Zr substituting for Ti (7-fold site) in Ti₅Se₄ (space group I4/m, No. 87) (1 in 15) was studied in r²SCAN+D3(BJ)+SOC, where its DOS near EF (about ±0.4 eV) equals 0.740 states/eV per atom.

Rb₂TeBr₆ (rubidium hexabromotellurate) (space group I4/m, No. 87) was studied in r2SCAN meta-GGA, where its V/N equals 35.7 A^3/atom.

Within HSE06 hybrid DFT, ZrTaSi (space group P6̄2m, No. 189) is found to have a DOS near EF (about ±0.4 eV) of 0.656 states/eV per atom.

Zr5NbC6 (space group C2/m) was studied in PET-OMat-S (machine-learned potential), where its lowest zone-center optical phonon frequency (negative if imaginary) equals 167.6 cm⁻¹.

Within DFT-LDA, the (010) facet of Ti₅V₃C₂N₂ (space group Cm, No. 8) (10.2 Å film) is found to have a theoretical bandgap energy of 0.00 eV.

Neutral Cu on the Zn site in La₄CuZn (space group P4/mmm, No. 123) (24-atom cell) was studied in HSE06 hybrid DFT, where its DOS near EF (about ±0.4 eV) equals 0.924 states/eV per atom.

Within HSE12s, the (110) facet of CoPd₃ (space group P4/mmm, No. 123) (7.6 Å film) is found to have a magnetic moment per atom of 0.79 μB per atom.

Within HSE06+SOC, neutral Si on the Bi site in a sheet of SiBiTe₃ (30-atom cell) is found to have an electron affinity χ of 5.01 eV.

Neutral Sb on the Pd site (site 3 of 3) in La₂Pd₄Sb₃As (space group P4̄m2, No. 115) (30-atom cell) was studied in HISS, where its DOS near EF (about ±0.4 eV) equals 0.333 states/eV per atom.

Within GGA-PBEsol, Hf substituting for Ta (site 2 of 4) in Ta₂NbCN₂ (space group Cm, No. 8) (1 in 12) is found to have a DOS near EF (about ±0.4 eV) of 0.425 states/eV per atom.

The (001) facet of YZr₂N₃ (space group I4/mmm, No. 139) (7.0 Å film) was studied in r2SCAN meta-GGA, where its mean nearest-neighbour (NN) spacing equals 2.280 Å, its geometric slab thickness excluding atomic radii equals 4.829 Å and its smallest interatomic separation equals 2.213 Å.

Within EV93, the (001) surface of Ca3Pd4Bi2 (space group C2/m) (8.9 Å film) is found to have a DOS near EF (about ±0.2 eV) of 0.338 states/eV per atom.

Within GGA-PBEsol, Sr2MgAu4Si3 (space group P-4m2) is found to have a unit-cell edge length a of 4.382 Å and a cell length c of 10.49 Å.

Within GGA-PBEsol, neutral Pd on the Al site (8-fold site) in Pd₅CuAl₆ (space group P2/m, No. 10) (24-atom cell) is found to have a mean outward displacement of first-shell atoms from the defect site of 0.170 Å and a maximum host-atom displacement Δr_max of 0.409 Å.

Within GGA-PBEsol, Mg3Cd2Zn3O8 (space group Cm) is found to have a theoretical largest Eg near the Fermi energy of 0.635 eV and a theoretical HOMO-LUMO gap of 0.635 eV.

Within HSE06 hybrid DFT, the (0001) surface of MoGe2 (space group P6222) (11.2 Å film) is found to have a work function of 4.07 eV.

The (101) facet of Hf₃Ru₂Ir (space group P4/mmm, No. 123) (9.2 Å film) was studied in r²SCAN+SOC (remark: doubtful: it includes the strain energy of another functional's geometry), where its specific surface energy equals 2.61 J/m².

The (101̄0) facet of α-uranium trioxide (space group P3̄m1, No. 164) (13.0 Å film) was studied in r2SCAN meta-GGA, where its VBM depth below vacuum equals 7.71 eV.

Within GGA-PBEsol, a nanosheet of TiCl₃ (titanium trichloride) is found to have a mean nearest-neighbour (NN) spacing of 2.396 Å, a geometric thickness (center to center of the outermost atoms) of 2.802 Å, a unit-cell edge length a of 5.898 Å and a mean bond length at the Ti site for 6-fold coordination of 2.396 Å.

Within GGA-PBEsol, the (010) surface of TiTaW2 (space group Imm2) (4.5 Å film) is found to have a work function of 4.60 eV.

La7YCo3 (space group P3) was studied in GGA-PBEsol, where its DOS near EF (about ±0.4 eV) equals 1.182 states/eV per atom.

The (10-11) surface of MgIn6Sn2 (space group P-3m1) (8.2 Å film) was studied in HSE06 hybrid DFT (remark: doubtful: it includes the strain energy of another functional's geometry), where its specific surface energy equals 0.35 J/m².

A neutral Y self-interstitial in Y₈As₃Te₄Se (space group R3̄m, No. 166) (32-atom cell, from the pure elements) was studied in GGA-PBEsol, where its formation energy equals 4.54 eV.

The (110) facet of Hf₃SiN (space group Cmcm, No. 63) (12.9 Å film) was studied in GGA-PBEsol, where its theoretical bandgap energy equals 0.00 eV.